First-principles data

- Al1 La3 O1 (space group Pm-3m): r2SCAN+rVV10 magnetic moment per atom 0.00 μB/atom
- ordered Cs0.5Na0.5BSe3 (space group P1): r2SCAN+rVV10 magnetic moment per atom 0.00 μB/atom
- Ga1 Mg2 (space group Pnma): DFT-r2SCAN magnetic moment per atom 0.00 μB/atom
- Li5Al6H4 (space group R-3m): DFT-r2SCAN magnetic moment per atom 0.00 μB/atom